DFT results

| Formula | Symmetry | Case | measured | Functional | Remark | Result |
|---|---|---|---|---|---|---|
| Cs2Ni3Se4 | Fmmm, no. 69 | at 300 K | - | r²SCAN+rVV10 | - | lattice contribution to the thermal conductivity 2.2 W/(m K); k_L (no isotope scattering) 2.3 W/(m K); lattice contribution to the thermal conductivity with 100 nm grains 1.7 W/(m K); lattice contribution to the thermal diffusivity 1.5 mm²/s; volumetric heat capacity at constant volume 1.51 MJ/(m³ K); heat-capacity-weighted relative anharmonic linewidth (% of phonon frequency) 1.3 |
| Sr3Bi2Se6 | R-3m, no. 166 | at 300 K | - | r²SCAN+rVV10 | - | cubic anharmonic force as a percentage of the harmonic force at classical thermal displacements 21; 4ph percentage of the scattering rate of heat-carrying modes 10; Wigner coherence term as a percentage of total κ_L 15 |
| strontium thiogallate | I422, no. 97 | at 300 K | - | r2SCAN | - | heat-carrier mean free path (median) 23 nm; median v_g of heat-carrying phonons 2.7 km/s; median relaxation time of heat-carrying phonons 7.5 ps |
| Na2Al2TeS3 | C2 | - | - | r²SCAN+rVV10 | - | Na-projected ⟨ω_ph⟩ 144 1/cm; Al-projected ⟨ω_ph⟩ 322 1/cm; Te-projected ⟨ω_ph⟩ 98 1/cm; S-projected ⟨ω_ph⟩ 237 1/cm |
| K2(OH)Br | P21/m, no. 11 | - | - | r2SCAN | - | K-projected ⟨ω_ph⟩ 119 1/cm; O-projected ⟨ω_ph⟩ 281 1/cm; H-projected ⟨ω_ph⟩ 1562 1/cm; Br-projected ⟨ω_ph⟩ 73 1/cm |
| SnGe3O8 | Immm | Ge 3d5/2 core level | - | HSE06 | - | binding energy with respect to the top of the valence band 28.81 eV |
| K2AuP | Cmcm, no. 63 | CB electrons | - | r²SCAN + SOC | The undoped crystal's own electrons and holes change the coefficient by 10 μV/K or more up to 10¹⁸ per cm³ at 900 K, and the second set's often at heavier doping and lower temperature too. Those values hang on the gap, and on giving electrons and holes the same relaxation time. r2SCAN usually makes a gap too narrow. HSE06 gives these bands a gap of 1.41 eV | maximum PF/τ at 300 K with a Seebeck coefficient of at least 100 μV/K in magnitude 3.8 ×10¹⁰ W/(m K² s); maximum PF/τ at 600 K with a Seebeck coefficient of at least 100 μV/K in magnitude 12 ×10¹⁰ W/(m K² s); maximum PF/τ at 900 K with a Seebeck coefficient of at least 100 μV/K in magnitude 29 ×10¹⁰ W/(m K² s) |
| Ba2BiNbO6 | C2/m, no. 12 | - | - | r2SCAN | - | high-frequency relative permittivity 5.47; index of refraction (n) 2.34; birefringence Δn 0.015; optical reflectivity at photon energies below E_g 0.161; clamped-ion polarisability 22.5 Å³ per formula unit; highest polar longitudinal optical phonon frequency 648 1/cm |
| wurtzite-derived Zn3MoN4 | - | p-type transport | - | HSE06 + SOC | - | maximum PF/τ at 300 K with a Seebeck coefficient of at least 100 μV/K in magnitude 4.7 ×10¹⁰ W/(m K² s) |
| CaGaF5 | C2/c, no. 15 | - | - | r2SCAN | - | c_v at 298 K 0.715 J g⁻¹ K⁻¹ |
| ordered ZnTe0.8S0.2 | Imm2, no. 44 | - | - | r²SCAN+rVV10 | without LO-TO splitting | ω_max(Γ) 301 1/cm |
| grossite (calcium dialuminate) | - | - | refractive index 1.64 (single crystal, approximate, 0.4% Nd), size of the birefringence 0.035 (monoclinic, single crystal, at 589 nm) | r2SCAN | - | high-frequency relative permittivity 2.68; ε_ion 5.52; index of refraction (n) 1.64; birefringence Δn 0.031; optical reflectivity at photon energies below E_g 0.058; clamped-ion polarisability 12.7 Å³ per formula unit |